GGA-PBEsol gives GaN (wurtzite), Gd content 8.33% of cation sites ((0001) film, equibiaxial strain -3%, one SQS realization (Ga$_{44}$Gd$_{4}$N$_{48}$), lowest unconstrained path found for polarization switching in 48 f.u.) (remark: not checked against measurements) a switching barrier of 101.3 meV per formula unit.
GGA-PBEsol gives polar orthorhombic (Pca21) ZrO2 with Nd on 6.25% of the cation sites and compensating vacancies on 1.56% of the O sites (stress-free, one quasi-random Zr30Nd2O63 cell, uniform polarization reversal with oxygen crossing the cation planes, through Pbcm) (remark: not checked against measurements) a switching barrier of 127.9 meV per formula unit, an energy of the reversed state relative to the start, with the dopants left in place of 3.8 meV per formula unit and a spontaneous polarization (half the charge switched along c) of 66.0 μC/cm².
GGA-PBEsol gives Al$_{0.83}$Sc$_{0.17}$N (wurtzite), La content 2.08% of cation sites (zero stress, one Al$_{39}$Sc$_{8}$LaN$_{48}$ SQS supercell, coherent switching path through the planar layered-hexagonal structure) (remark: not checked against measurements) a switching barrier of 133.3 meV per formula unit, an energy of the reversed state relative to the start, with the dopants left in place of 2.2 meV per formula unit and a spontaneous polarization (half the charge switched along c) of 121.7 μC/cm².
HSE06 on r2SCAN+rVV10 geometries predicts that Hf$_{0.5}$Zr$_{0.5}$O$_{2}$:Ge (Pca2₁, Ge on 6.25% of cation sites) (Hf$_{15}$Zr$_{15}$Ge$_{2}$O$_{64}$ SQS (one configuration), (111) film strained biaxially by -1%, collective polarization reversal with role reversal of polar and spacer layers) (remark: not checked against measurements) has a switching barrier of 26.4 meV per formula unit.